Simulation summary

According to HSE06, Ag2ZnSiO4 [P21/c] has a calculated smallest direct gap of 2.39 eV.
According to HSE06, rhombohedral Cs8AuTl6In5 [R-3c] has a calculated smallest direct gap of 0.92 eV and a calculated band gap with SOC of 0.55 eV.
According to HSE06, orthorhombic LaY(BO3)2 [Pmn2_1] has a calculated smallest direct gap of 6.52 eV, a calculated density of 4.97 g cm⁻³ and a formation energy ΔE_cp relative to the most competing phases of 53 meV atom⁻¹.
At the HSE06+D3 level, orthorhombic B2O3 (boron oxide) [P2_12_12_1] shows a calculated smallest direct gap of 8.21 eV, a calculated density of 2.02 g cm⁻³ and a formation energy ΔE_cp relative to the most competing phases of 36 meV atom⁻¹. Experimentally, B2O3 (amorphous) has a density of 1.84 g/cm³ (glass, relative density).
At the HSE06 level, Zr3N4 [R-3m] shows a calculated smallest direct gap of 2.33 eV, a calculated density of 5.69 g cm⁻³ and a formation energy ΔE_cp relative to the most competing phases of 78 meV atom⁻¹. When Zr3N4 (cubic (c-Zr3N4), I-43d) is measured, the density is 7.15 g/cm³. When Zr3N4 (cubic Th3P4 type, I-43d) is measured, the band gap is 1.6 eV (direct; spectroscopy combined with theory, soft X-ray spectroscopy).
According to HSE06, triclinic AlAsO4 (aluminum arsenate) [P-1] has a calculated smallest direct gap of 4.48 eV.
According to HSE06, monoclinic MgBe5N4 [P2/m] has a calculated smallest direct gap of 4.80 eV and a calculated density of 2.92 g cm⁻³.
At the HSE06 level, tetragonal TiTa2O4N2 [P4_2/mnm] shows a calculated smallest direct gap of 2.89 eV.